{"compound": "PbHgY", "space_group": "No. 186", "method": "HSE06", "volume [A^3/atom]": 26}
{"compound": "Y4CaSrO8", "space_group": "No. 216", "system": "(001) biaxial strain, ε = -2.4%", "method": "r2SCAN", "density ρ [g/cm³]": 4.539, "mean distance to the closest neighbouring atom [Å]": 2.273, "shortest bond length from Sr to its first coordination sphere [Å]": 2.374, "longest Sr–X distance (X = first-shell neighbor) [Å]": 2.374, "lattice strain perpendicular to the (001) planes [%]": 2.874}